Relaxed structures from a DFT study of these cases:
- interstitial S in MoN (Pnma)
- a neutral Mo vacancy in MoN (Pnma)
- S trapped at a vacancy of Mo in MoN (Pnma)
- a neutral N vacancy in MoN (Pnma)
- S trapped at a vacancy of N in MoN (Pnma)
- S migration by the interstitial mechanism in MoN (Pnma); at rest S takes a site of N and pushes that atom out

They can include metastable forms, forms that only their symmetry keeps from distorting, and reference structures, such as a clean host or a free molecule. Many lattices were held, and may come from another functional. Learned potentials proposed many of the starting structures, and made any amorphous part.

A supercell (48 Mo, 48 N and 1 S atoms), relaxed in r2SCAN:
97
Lattice="-5.6243 -8.5706 0 -5.6243 8.5706 0 -5.6243 0 -10.0441" pbc="T T T"
S -15.388 1.183 -9.83
N -12.525 5 -9.654
N -12.594 -3.579 -9.637
N -12.484 -0.769 -9.627
N -6.963 -0.71 -9.614
N -12.622 2.11 -9.623
N -6.915 2.145 -9.611
Mo -8.419 -4.907 -8.932
Mo -14.054 -2.152 -8.885
Mo -8.424 -2.21 -8.949
Mo -8.418 0.781 -8.902
Mo -8.429 3.508 -8.943
Mo -11.23 -2.23 -8.674
Mo -11.248 3.515 -8.678
Mo -11.242 -4.94 -8.644
Mo -13.827 0.411 -8.572
Mo -11.181 0.782 -8.636
Mo -11.243 6.475 -8.613
Mo -5.719 0.637 -8.431
N -9.751 -0.743 -7.973
N -9.772 4.983 -7.977
N -9.722 -3.578 -7.91
N -9.731 2.183 -7.901
N -9.811 -6.408 -7.804
N -9.774 7.809 -7.831
N -12.746 -2.155 -7.13
N -7.126 -2.14 -7.118
N -12.766 3.57 -7.135
N -7.105 3.568 -7.127
N -7.26 0.714 -7.002
N -12.575 0.761 -6.944
Mo -11.255 -3.538 -6.407
Mo -11.226 -0.792 -6.425
Mo -11.23 2.241 -6.386
Mo -11.262 4.964 -6.435
Mo -5.644 -0.711 -6.282
Mo -5.661 2.118 -6.322
Mo -8.437 4.979 -6.184
Mo -8.44 -6.453 -6.119
Mo -8.452 -3.548 -6.14
Mo -8.456 -0.789 -6.133
Mo -14.057 -0.645 -6.125
Mo -8.453 2.227 -6.106
N -9.908 0.714 -5.493
N -9.943 -5.013 -5.432
N -9.953 -2.175 -5.402
N -4.311 0.727 -5.379
N -9.937 3.647 -5.391
N -9.922 6.44 -5.43
N -6.921 4.982 -4.652
N -6.92 -6.387 -4.607
N -6.957 -3.548 -4.629
N -12.602 -0.732 -4.587
N -6.957 -0.704 -4.582
N -6.99 2.156 -4.547
Mo -8.436 -5.026 -3.89
Mo -8.436 -2.117 -3.906
Mo -8.46 0.681 -3.913
Mo -2.794 0.777 -3.877
Mo -8.435 3.645 -3.875
Mo -8.431 6.341 -3.892
Mo -5.644 -4.904 -3.688
Mo -11.271 -2.17 -3.693
Mo -11.247 0.698 -3.705
Mo -5.616 -2.124 -3.622
Mo -5.632 0.74 -3.64
Mo -5.599 3.56 -3.615
N -9.811 2.244 -3.076
N -9.797 -0.825 -3.022
N -4.14 -3.558 -2.896
N -9.744 -3.547 -2.933
N -4.109 -0.681 -2.936
N -4.12 2.12 -2.885
N -7.043 -7.851 -2.115
N -7.175 -4.967 -2.101
N -7.103 -2.127 -2.11
N -7.163 0.72 -2.109
N -7.031 3.61 -2.095
N -7.184 6.397 -2.124
Mo -5.646 -6.3 -1.546
Mo -11.273 -0.847 -1.521
Mo -5.642 -3.598 -1.387
Mo -5.607 -0.646 -1.386
Mo -5.633 2.066 -1.364
Mo -5.616 5.068 -1.387
N -9.86 0.622 -1.251
Mo -8.416 2.341 -1.29
Mo -8.428 4.981 -1.161
Mo -8.453 -3.505 -1.114
Mo -8.378 -0.825 -1.11
Mo -2.806 -0.649 -1.1
Mo -2.803 2.075 -1.113
N -4.337 -4.874 -0.419
N -9.959 -2.093 -0.355
N -4.289 -2.142 -0.45
N -4.301 0.737 -0.369
N -4.292 3.544 -0.436

A supercell (48 Mo, 48 N and 1 S atoms), relaxed in r2SCAN:
97
Lattice="-5.6243 -8.5706 0 -5.6243 8.5706 0 -5.6243 0 -10.0441" pbc="T T T"
N -12.494 5.049 -9.69
N -12.544 -3.623 -9.648
N -12.559 -0.748 -9.617
N -7.008 -0.748 -9.624
N -6.914 2.15 -9.648
N -12.608 2.168 -9.635
Mo -8.352 -4.818 -8.991
Mo -14.011 -2.202 -8.967
Mo -14.033 0.635 -8.994
Mo -8.433 -2.165 -8.935
Mo -5.709 0.636 -8.927
Mo -8.447 0.761 -8.886
Mo -8.421 3.509 -8.922
Mo -11.22 -4.952 -8.655
Mo -11.255 0.772 -8.662
Mo -11.24 6.434 -8.676
Mo -11.227 -2.192 -8.642
Mo -11.214 3.522 -8.645
N -9.479 -6.181 -8.159
N -9.774 -0.681 -7.974
N -9.759 4.969 -7.981
N -9.622 7.53 -8.007
N -9.729 -3.558 -7.909
N -9.747 2.115 -7.914
S -9.896 -7.541 -7.192
N -12.711 -2.147 -7.117
N -7.159 -2.135 -7.135
N -12.742 0.725 -7.125
N -7.09 0.73 -7.13
N -12.677 3.613 -7.13
N -7.17 3.593 -7.119
Mo -11.246 -3.609 -6.395
Mo -11.252 -0.65 -6.424
Mo -11.24 2.073 -6.401
Mo -11.244 5.075 -6.428
Mo -5.642 -0.834 -6.342
Mo -14.048 -0.8 -6.158
Mo -8.446 -0.639 -6.173
Mo -8.449 5.052 -6.16
Mo -8.354 -6.23 -6.125
Mo -8.433 -3.571 -6.116
Mo -8.465 2.08 -6.134
Mo -5.767 2.342 -6.137
N -9.926 -2.134 -5.464
N -9.934 3.579 -5.464
N -9.915 -4.971 -5.378
N -9.954 0.707 -5.386
N -9.944 6.432 -5.385
N -4.555 0.661 -5.119
N -6.929 -6.437 -4.627
N -6.942 -3.569 -4.578
N -12.573 -0.718 -4.586
N -6.949 -0.715 -4.634
N -6.953 4.998 -4.648
N -7.038 2.122 -4.473
Mo -8.43 -5.065 -3.85
Mo -8.444 -2.086 -3.92
Mo -8.458 0.638 -3.869
Mo -2.832 0.763 -3.888
Mo -8.458 3.636 -3.912
Mo -8.438 6.384 -3.889
Mo -11.249 -2.231 -3.668
Mo -5.62 -5.056 -3.649
Mo -5.623 -2.08 -3.608
Mo -11.248 0.759 -3.6
Mo -5.623 3.596 -3.627
Mo -5.663 0.631 -3.511
N -9.718 -3.579 -2.921
N -4.17 -3.572 -2.924
N -9.813 -0.757 -2.908
N -4.103 -0.709 -2.883
N -4.169 2.126 -2.889
N -9.733 2.161 -2.924
N -7.11 -7.838 -2.089
N -7.137 -5.037 -2.103
N -7.105 -2.136 -2.099
N -7.088 3.609 -2.099
N -7.141 6.439 -2.128
N -7.205 0.684 -2.035
Mo -5.617 -6.387 -1.354
Mo -5.638 -3.633 -1.413
Mo -11.263 -0.731 -1.357
Mo -5.653 2.104 -1.359
Mo -5.624 5.087 -1.389
Mo -5.634 -0.678 -1.315
Mo -8.438 4.988 -1.18
Mo -8.441 -3.578 -1.129
Mo -8.443 -0.803 -1.131
Mo -2.834 -0.665 -1.127
Mo -2.824 2.098 -1.139
Mo -8.438 2.221 -1.125
N -9.866 0.713 -0.487
N -4.312 -4.945 -0.386
N -9.942 -2.166 -0.396
N -4.306 -2.155 -0.438
N -4.322 0.733 -0.372
N -4.306 3.557 -0.439

A supercell (48 Mo, 48 N and 1 S atoms), relaxed in r2SCAN:
97
Lattice="-5.6243 -8.5706 0 -5.6243 8.5706 0 -5.6243 0 -10.0441" pbc="T T T"
N -12.439 -0.805 -9.695
N -7.027 -0.754 -9.685
N -12.59 2.139 -9.678
N -12.471 5.052 -9.667
N -12.621 -3.586 -9.643
N -6.912 2.124 -9.629
Mo -8.37 -4.8 -9.099
Mo -13.94 0.433 -8.957
Mo -8.431 -2.172 -8.918
Mo -14.06 -2.142 -8.944
Mo -8.465 0.77 -8.94
Mo -8.428 3.471 -8.888
Mo -11.235 -2.194 -8.68
Mo -5.733 0.498 -8.707
Mo -11.248 6.447 -8.655
S -9.733 -6.526 -8.572
Mo -11.284 -4.772 -8.632
Mo -11.249 0.772 -8.636
Mo -11.254 3.492 -8.649
N -9.774 -0.718 -7.979
N -9.771 4.968 -7.973
N -9.711 -3.512 -7.917
N -9.771 2.143 -7.894
N -9.729 7.811 -7.906
N -10.025 -5.875 -7.185
N -12.76 -2.149 -7.172
N -12.817 3.577 -7.162
N -7.115 -2.142 -7.098
N -12.739 0.707 -7.066
N -7.193 0.672 -7.148
N -7.072 3.545 -7.078
Mo -11.255 -3.461 -6.36
Mo -11.264 -0.766 -6.436
Mo -5.642 -0.726 -6.38
Mo -11.313 2.201 -6.394
Mo -11.265 4.933 -6.432
Mo -5.811 1.847 -6.175
Mo -8.443 5.043 -6.161
Mo -8.454 -3.584 -6.107
Mo -14.07 -0.769 -6.13
Mo -8.468 -0.687 -6.149
Mo -8.509 2.126 -6.125
Mo -8.479 -6.255 -5.952
N -9.919 -2.121 -5.416
N -9.978 0.702 -5.434
N -4.237 0.706 -5.419
N -9.922 3.594 -5.426
N -9.964 6.408 -5.444
N -9.901 -4.909 -5.196
N -6.943 -3.591 -4.618
N -12.569 -0.727 -4.618
N -6.937 -0.701 -4.616
N -6.93 5.021 -4.606
N -6.857 -6.412 -4.534
N -7.034 2.18 -4.517
Mo -8.419 -2.101 -3.907
Mo -8.45 0.66 -3.89
Mo -2.783 0.727 -3.869
Mo -8.443 3.632 -3.896
Mo -8.427 6.409 -3.908
Mo -8.398 -4.994 -3.77
Mo -5.624 -2.18 -3.68
Mo -5.601 -4.937 -3.601
Mo -11.226 -2.109 -3.628
Mo -11.247 0.659 -3.629
Mo -5.612 0.794 -3.645
Mo -5.62 3.559 -3.603
N -4.142 -0.703 -2.958
N -9.777 2.122 -2.965
N -9.739 -3.574 -2.9
N -4.122 -3.499 -2.9
N -9.732 -0.71 -2.89
N -4.111 2.168 -2.879
N -7.127 -7.842 -2.08
N -7.146 -2.164 -2.128
N -7.067 0.704 -2.103
N -7.166 3.589 -2.087
N -7.093 6.454 -2.146
N -7.037 -4.996 -2.039
Mo -5.606 -6.473 -1.397
Mo -5.622 -3.505 -1.375
Mo -5.618 -0.8 -1.421
Mo -11.254 -0.674 -1.395
Mo -5.637 2.211 -1.377
Mo -5.629 4.978 -1.39
Mo -8.407 -0.706 -1.189
Mo -8.431 2.08 -1.151
Mo -8.421 5.12 -1.198
Mo -8.454 -3.624 -1.095
Mo -2.834 -0.729 -1.144
Mo -2.805 2.198 -1.125
N -4.229 -4.898 -0.573
N -9.932 -2.134 -0.438
N -4.305 -2.139 -0.384
N -9.91 0.595 -0.44
N -4.318 0.747 -0.449
N -4.318 3.544 -0.364

A supercell (47 Mo, 48 N and 1 S atoms), relaxed in r2SCAN:
96
Lattice="-5.6243 -8.5706 0 -5.6243 8.5706 0 -5.6243 0 -10.0441" pbc="T T T"
N -12.569 -0.715 -9.659
N -6.552 -0.715 -9.701
N -6.933 2.129 -9.666
N -12.556 5.01 -9.666
N -12.592 -3.584 -9.601
N -12.592 2.154 -9.601
Mo -8.433 -4.964 -8.905
Mo -14.06 -2.099 -8.946
Mo -14.061 0.669 -8.946
Mo -8.434 3.533 -8.905
Mo -8.513 -2.319 -8.806
Mo -8.512 0.888 -8.806
Mo -11.214 6.323 -8.65
Mo -11.248 -5.069 -8.644
Mo -11.277 -2.086 -8.646
Mo -11.276 0.655 -8.646
Mo -5.59 0.817 -8.65
Mo -11.248 3.639 -8.643
N -9.713 -6.421 -7.925
N -9.829 -3.606 -7.925
N -9.765 -0.716 -7.909
N -9.829 2.176 -7.925
N -9.713 4.99 -7.925
N -9.768 7.856 -7.95
N -7.093 -2.154 -7.141
N -12.771 -2.13 -7.104
N -12.771 0.699 -7.105
N -7.093 0.723 -7.139
N -12.752 3.584 -7.118
N -7.128 3.556 -7.12
Mo -11.275 -3.576 -6.403
Mo -11.269 -0.714 -6.385
Mo -5.62 -0.716 -6.43
Mo -11.275 2.144 -6.403
Mo -5.625 2.155 -6.384
Mo -11.249 4.987 -6.384
Mo -8.446 -3.555 -6.162
Mo -8.428 -0.718 -6.186
Mo -8.446 2.129 -6.162
Mo -8.439 -6.434 -6.138
Mo -14.086 -0.713 -6.103
Mo -8.439 4.999 -6.138
N -9.914 -2.129 -5.46
N -9.911 0.698 -5.461
N -9.925 -5.006 -5.42
N -4.307 0.733 -5.428
N -9.927 3.575 -5.418
N -9.929 6.407 -5.429
N -6.922 -6.434 -4.62
N -6.969 -3.583 -4.615
N -12.587 -0.715 -4.584
N -6.896 -0.716 -4.622
N -6.969 2.154 -4.615
N -6.922 5.003 -4.62
Mo -8.43 -5.074 -3.885
Mo -8.408 -2.083 -3.925
Mo -8.407 0.653 -3.926
Mo -2.79 0.733 -3.868
Mo -8.43 3.644 -3.885
Mo -8.414 6.407 -3.869
Mo -11.21 -2.178 -3.682
Mo -11.21 0.748 -3.682
Mo -5.618 -4.988 -3.641
Mo -5.611 -2.182 -3.624
Mo -5.611 0.751 -3.624
Mo -5.617 3.558 -3.641
N -9.72 -3.586 -2.957
N -9.73 -0.715 -2.953
N -4.184 -0.715 -2.984
N -9.72 2.156 -2.957
N -4.132 -3.57 -2.889
N -4.132 2.139 -2.889
N -7.041 -7.8 -2.164
N -7.041 6.37 -2.164
N -7.111 -5.027 -2.114
N -7.114 -2.134 -2.087
N -7.114 0.703 -2.087
N -7.111 3.596 -2.114
Mo -11.249 -0.715 -1.548
Mo -5.621 -6.458 -1.425
Mo -5.654 -3.55 -1.391
Mo -5.547 -0.715 -1.398
Mo -5.654 2.12 -1.391
Mo -5.621 5.028 -1.425
Mo -8.446 -3.638 -1.113
Mo -8.419 -0.715 -1.13
Mo -8.446 2.207 -1.113
Mo -2.836 2.212 -1.137
Mo -8.46 4.929 -1.137
N -9.903 -2.162 -0.456
N -9.903 0.731 -0.456
N -4.325 -5.006 -0.394
N -4.326 3.575 -0.394
N -4.447 -2.241 -0.348
S -2.468 -0.715 -0.339
N -4.447 0.81 -0.348

A supercell (47 Mo, 48 N and 1 S atoms), relaxed in r2SCAN:
96
Lattice="-5.6243 -8.5706 0 -5.6243 8.5706 0 -5.6243 0 -10.0441" pbc="T T T"
N -12.561 -0.675 -9.66
N -6.916 2.146 -9.669
N -12.513 5.008 -9.669
N -12.588 -3.596 -9.592
N -12.595 2.133 -9.608
N -6.787 -0.719 -9.535
Mo -8.421 -4.934 -8.947
Mo -14.034 -2.091 -8.943
Mo -14.064 0.662 -8.917
Mo -8.437 0.829 -8.88
Mo -8.427 3.502 -8.913
Mo -8.387 -2.209 -8.806
Mo -11.239 -5.057 -8.673
Mo -11.252 0.689 -8.678
Mo -11.212 6.373 -8.664
Mo -11.255 -2.093 -8.592
Mo -5.6 0.774 -8.637
Mo -11.228 3.608 -8.646
N -9.792 2.127 -7.95
N -9.699 -6.394 -7.945
N -9.776 -3.575 -7.938
N -9.733 -0.7 -7.944
N -9.69 4.992 -7.944
N -9.767 7.838 -7.939
N -7.116 -2.155 -7.112
N -12.732 -2.123 -7.094
N -12.775 0.699 -7.116
N -7.07 0.718 -7.13
N -12.714 3.593 -7.133
N -7.144 3.561 -7.131
Mo -11.262 -3.606 -6.407
Mo -5.627 -0.752 -6.427
Mo -11.261 -0.664 -6.402
Mo -11.261 2.107 -6.42
Mo -5.619 2.209 -6.407
Mo -11.237 5.03 -6.415
Mo -8.431 -6.378 -6.157
Mo -8.436 -0.665 -6.164
Mo -8.447 2.058 -6.198
Mo -8.445 -3.619 -6.133
Mo -14.081 -0.748 -6.109
Mo -8.433 5.041 -6.135
N -9.884 -2.122 -5.493
N -4.286 0.75 -5.471
N -9.941 -5.012 -5.402
N -9.952 0.696 -5.418
N -9.906 3.575 -5.45
N -9.937 6.402 -5.411
N -6.982 2.166 -4.656
N -6.911 -6.433 -4.614
N -6.968 -3.58 -4.627
N -12.593 -0.718 -4.606
N -6.922 -0.693 -4.613
N -6.918 5.009 -4.606
Mo -8.426 -5.067 -3.897
Mo -8.422 -2.094 -3.925
Mo -8.439 0.695 -3.915
Mo -2.804 0.759 -3.889
Mo -8.436 3.636 -3.874
Mo -8.421 6.382 -3.892
Mo -5.621 -4.95 -3.663
Mo -11.199 -2.091 -3.675
Mo -5.633 0.807 -3.669
Mo -5.633 -2.186 -3.624
Mo -11.243 0.655 -3.619
Mo -5.619 3.535 -3.64
N -4.275 -0.681 -3.082
N -9.736 -3.577 -2.967
N -4.145 -3.558 -2.888
N -9.746 -0.71 -2.893
N -9.761 2.149 -2.946
N -4.12 2.143 -2.882
N -7.165 0.742 -2.152
N -6.997 6.359 -2.196
N -7.072 -7.845 -2.08
N -7.147 -5.035 -2.143
N -7.121 -2.14 -2.087
N -7.089 3.564 -2.096
Mo -5.681 -0.564 -1.462
Mo -5.635 -6.383 -1.408
Mo -5.662 -3.678 -1.397
Mo -11.36 -0.765 -1.406
Mo -5.641 2.096 -1.377
Mo -5.576 5.052 -1.41
Mo -8.366 4.936 -1.224
Mo -8.436 -3.629 -1.102
Mo -8.481 -0.68 -1.115
Mo -8.457 2.121 -1.102
Mo -2.822 2.136 -1.129
S -3.187 -1.414 -0.841
N -4.294 -4.979 -0.397
N -9.892 -2.143 -0.408
N -4.657 -2.131 -0.404
N -9.951 0.716 -0.415
N -4.353 0.77 -0.36
N -4.307 3.546 -0.402

A supercell (47 Mo, 48 N and 1 S atoms), relaxed in r2SCAN:
96
Lattice="-5.6243 -8.5706 0 -5.6243 8.5706 0 -5.6243 0 -10.0441" pbc="T T T"
N -12.55 -0.698 -9.661
N -6.377 -0.726 -9.665
N -12.559 5.053 -9.677
N -12.572 -3.587 -9.604
N -7.703 -0.716 -9.594
N -12.571 2.15 -9.602
N -6.95 2.156 -9.648
Mo -8.422 -4.941 -8.902
Mo -8.541 -2.299 -8.914
Mo -14.025 -2.087 -8.945
Mo -14.037 0.666 -8.94
Mo -8.529 0.89 -8.854
Mo -8.442 3.55 -8.852
Mo -11.25 -2.084 -8.674
Mo -5.545 0.855 -8.668
Mo -11.254 3.654 -8.653
Mo -11.254 -5.06 -8.644
Mo -11.257 0.657 -8.636
Mo -11.181 6.289 -8.608
N -9.693 -6.397 -7.94
N -9.845 -3.609 -7.91
N -9.755 -0.714 -7.928
N -9.865 2.194 -7.9
N -9.696 4.992 -7.902
N -9.764 7.855 -7.943
N -12.761 -2.131 -7.152
N -7.099 0.715 -7.188
N -12.753 3.585 -7.15
N -7.1 -2.175 -7.123
N -12.748 0.685 -7.081
N -7.12 3.548 -7.088
Mo -11.274 -3.532 -6.406
Mo -11.257 -0.78 -6.39
Mo -5.634 -0.676 -6.442
Mo -5.618 2.094 -6.403
Mo -11.276 2.184 -6.383
Mo -11.246 4.928 -6.368
Mo -8.445 -3.633 -6.176
Mo -14.085 -0.803 -6.166
Mo -8.43 -0.671 -6.153
Mo -8.437 2.064 -6.195
Mo -8.442 -6.367 -6.149
Mo -8.44 5.044 -6.107
N -9.875 -2.156 -5.463
N -9.944 0.705 -5.46
N -4.301 0.711 -5.47
N -9.968 -4.997 -5.423
N -9.896 3.547 -5.41
N -9.96 6.41 -5.424
N -6.936 -3.615 -4.652
N -12.569 -0.744 -4.652
N -6.93 2.13 -4.662
N -6.985 -6.429 -4.575
N -6.947 -0.697 -4.587
N -6.962 5.022 -4.577
Mo -2.841 0.635 -3.988
Mo -8.444 -4.954 -3.88
Mo -8.415 -2.205 -3.932
Mo -8.424 0.775 -3.906
Mo -8.423 3.534 -3.899
Mo -8.444 6.494 -3.841
Mo -11.234 -2.125 -3.695
Mo -11.212 0.676 -3.704
Mo -5.618 -4.965 -3.648
Mo -5.627 -2.212 -3.623
Mo -5.614 0.778 -3.635
Mo -5.62 3.541 -3.632
N -9.68 -0.721 -2.993
N -4.231 -0.715 -2.994
N -9.757 -3.57 -2.917
N -4.109 -3.58 -2.916
N -9.763 2.152 -2.918
N -4.127 2.159 -2.924
N -7.142 -4.995 -2.127
N -7.08 -2.151 -2.068
N -7.117 0.727 -2.115
N -7.089 3.572 -2.093
N -7.069 6.384 -2.137
S -1.636 0.538 -1.976
Mo -11.141 -0.865 -1.467
Mo -5.601 -6.333 -1.37
Mo -5.622 -3.62 -1.372
Mo -5.508 -0.65 -1.381
Mo -5.64 2.072 -1.377
Mo -5.626 5.046 -1.411
Mo -8.436 5.001 -1.153
Mo -8.428 -3.618 -1.095
Mo -8.373 -0.691 -1.146
Mo -8.423 2.181 -1.108
Mo -2.881 2.271 -1.065
N -9.879 0.735 -0.457
N -4.288 -4.988 -0.378
N -9.856 -2.178 -0.411
N -4.355 -2.182 -0.422
N -4.355 3.602 -0.373
N -4.351 0.773 -0.348

A supercell (48 Mo, 47 N and 1 S atoms), relaxed in r2SCAN:
96
Lattice="-5.6243 -8.5706 0 -5.6243 8.5706 0 -5.6243 0 -10.0441" pbc="T T T"
N -12.547 -3.543 -9.623
N -12.592 -0.709 -9.636
N -6.907 -0.708 -9.642
N -12.512 2.142 -9.628
N -6.988 2.132 -9.614
N -12.574 5.006 -9.632
Mo -14.058 -2.185 -8.942
Mo -8.419 -2.069 -8.908
Mo -8.433 0.659 -8.945
Mo -14.045 0.773 -8.903
Mo -8.415 3.645 -8.905
Mo -8.359 -5.06 -8.834
Mo -11.243 -2.09 -8.667
Mo -5.62 0.77 -8.661
Mo -11.218 3.626 -8.661
Mo -11.234 0.666 -8.642
Mo -11.234 6.395 -8.64
Mo -11.273 -5.036 -8.514
N -9.749 2.151 -7.972
N -9.753 7.878 -7.971
N -9.757 -6.429 -7.873
N -9.765 -3.558 -7.934
N -9.742 -0.72 -7.909
N -9.74 5.009 -7.903
N -12.766 -2.145 -7.158
N -7.144 0.713 -7.158
N -7.101 -2.142 -7.095
N -12.723 0.719 -7.096
N -12.729 3.57 -7.114
N -7.151 3.577 -7.039
Mo -11.258 -3.508 -6.388
Mo -11.259 -0.774 -6.405
Mo -5.628 -0.662 -6.432
Mo -5.641 2.071 -6.359
Mo -11.238 2.19 -6.422
Mo -11.25 4.95 -6.391
Mo -8.447 -0.67 -6.158
Mo -8.439 -6.385 -6.145
Mo -8.441 -3.618 -6.134
Mo -14.07 -0.758 -6.149
Mo -8.445 2.084 -6.118
Mo -8.447 5.058 -6.127
N -9.962 -5.001 -5.426
N -9.908 -2.146 -5.431
N -9.964 0.704 -5.43
N -4.287 0.714 -5.431
N -9.895 3.571 -5.436
N -9.963 6.442 -5.429
N -6.927 -0.687 -4.661
N -6.929 -6.42 -4.641
N -6.947 -3.581 -4.583
N -12.565 -0.74 -4.606
N -6.958 2.128 -4.567
N -6.939 5.016 -4.621
Mo -8.428 -5.042 -3.896
Mo -8.424 -2.102 -3.921
Mo -8.433 0.671 -3.881
Mo -2.803 0.732 -3.918
Mo -8.436 3.601 -3.898
Mo -8.431 6.397 -3.881
Mo -5.628 -2.068 -3.681
Mo -11.254 0.736 -3.687
Mo -5.615 -5.057 -3.631
Mo -11.221 -2.202 -3.621
Mo -5.601 0.666 -3.625
Mo -5.622 3.62 -3.649
N -4.175 -3.53 -2.952
N -9.715 -3.602 -2.917
N -9.771 -0.704 -2.929
N -4.101 -0.737 -2.915
N -9.738 2.09 -2.928
N -4.144 2.161 -2.933
N -7.19 -7.889 -2.129
N -7.093 -5.023 -2.125
N -7.194 -2.098 -2.126
N -7.058 0.678 -2.115
N -7.137 3.578 -2.103
N -7.054 6.422 -2.116
Mo -5.685 -3.411 -1.46
Mo -5.683 -6.61 -1.442
Mo -5.627 -0.769 -1.388
Mo -11.254 -0.678 -1.409
Mo -5.615 2.201 -1.399
Mo -5.611 4.92 -1.382
Mo -8.372 2.012 -1.169
Mo -8.432 -3.642 -1.131
Mo -2.809 -0.774 -1.14
Mo -8.448 -0.666 -1.105
Mo -2.825 2.197 -1.1
Mo -8.381 5.122 -1.139
S -4.363 -5.007 -0.427
N -9.917 -2.167 -0.449
N -4.312 -2.11 -0.378
N -9.941 0.712 -0.374
N -4.293 0.692 -0.449
N -4.298 3.587 -0.366
